Simulation summary

Crystal	Space group	System	Method	Remark	Result
La2Al2Se	R-3m	(10-11) surface, 14.9 Å film	N12	-	electronic density of states near the Fermi level (within about 0.2 eV) 0.651 states/eV per atom
MgTiPd	P4/nmm	-	r2SCAN+rVV10	doubtful	electronic density of states near the Fermi level (within about 0.4 eV) 0.486 states/eV per atom
Na4CoO4	P-1	O-site N (site 4 of 4), 1 in 16	DFT (r2SCAN)	not the ground state; doubtful: two programs disagree under PBEsol	total spin moment ms of the cell 19 μ_B
Mg2Cd3HgTe6	P-4m2	Mg-site In, 1 in 8	hybrid DFT (HSE06)	doubtful: it includes the strain energy of another functional's geometry	substitution energy 2.09 eV
Ti2Sn	P63/mmc	Sn-site Au, 1 in 12	DFT (PBEsol)	-	electronic density of states near the Fermi level (within about 0.4 eV) 1.001 states/eV per atom
Sr2Cu2HfSe5	C2/m	-	hybrid DFT (HSE06)	-	calculated largest gap near EF 0.870 eV; calculated HOMO-LUMO gap 0.870 eV
YCu4(001) slab	I4/mmm	6.7 Å film	BEEF-vdW	-	calculated Eg 0.00 eV
YCuAs2	C2/m	As-site Al (4-fold site), 1 in 16	PET-OMat-S (machine-learned potential)	doubtful: the cells may differ in a second way, such as a distortion that only some of them made, so their differences needn't come from the stated change	substitution energy 1.71 eV
In3GaAs4	Pm-3m	-	DFT (r2SCAN)	-	electronic density of states near the Fermi level (within about 0.4 eV) 0.472 states/eV per atom
ScAg3Zn2	P63/mmc	(10-10) surface, 3.9 Å film	DFT (PBEsol)	-	surface energy 1.25 J/m²
NiAgF2	R-3m	(11-20) surface, 5.8 Å film	hybrid DFT (HSE06)	-	maximum atom-resolved spin moment 1.785 μ_B
TaW3Mo4(100) slab	Immm	7.9 Å film	hybrid DFT (HSE06)	-	electronic density of states near the Fermi level (within about 0.2 eV) 0.663 states/eV per atom
PdNiSn2(10-10) slab	P-3m1	3.5 Å film	DFT (r2SCAN)	-	calculated Eg 0.00 eV
CaSc2O4	Cmcm	Ca-site Na, 1 in 6	hybrid DFT (HSE06)	doubtful: it includes the strain energy of another functional's geometry	substitution energy 5.58 eV
ZrTi4Ir	C2/m	Mo substituting for Ti (13-fold site), 1 in 24	BEEF-vdW	doubtful: it includes the strain energy of another functional's geometry	substitution energy -0.07 eV
FePt3Ni3(11-20) slab	R3m	6.6 Å film	EAM (force field)	-	surface energy 2.38 J/m²
AgHg2AlS4	I-42m	Hg-site In, 1 in 8	DFT (r2SCAN)	-	a 5.863 Å; unit-cell edge length c 11.06 Å; average of the 4 shortest interatomic distances from the doping site 2.513 Å; volume change per atom 0.970 %
Zr2TiGeO8	P1	neutral antisite Ge on the Zr sublattice (site 1 of 2), 36-atom cell, from the pure elements	DFT (PBEsol)	-	defect formation energy 5.62 eV
InAlBP3	P3m1	-	DFT (PBEsol)	-	ΔEf -0.07 eV per atom
MgCoZn12(110) slab	C2/m	11.7 Å film	HISS	-	electronic density of states near the Fermi level (within about 0.2 eV) 0.218 states/eV per atom
TaNbMo12	R-3	-	PET-OMat-S (machine-learned potential)	-	bulk modulus K 240 GPa
MoPd6Al	P4/mmm	Mo-site W, 1 in 4	r2SCAN+rVV10	-	electronic density of states near the Fermi level (within about 0.4 eV) 0.496 states/eV per atom; spin polarization P close to the Fermi level 36.41 %; total spin moment ms of the cell 4.471 μ_B; maximum atom-resolved spin moment 1.224 μ_B
Sc2Pt9Zn	P4/mmm	-	HISS	-	electronic density of states near the Fermi level (within about 0.4 eV) 0.516 states/eV per atom
MgIrGe	P4/nmm	(100) surface, 12.2 Å film	BLYP	doubtful: it includes the strain energy of another functional's geometry	surface energy 0.82 J/m²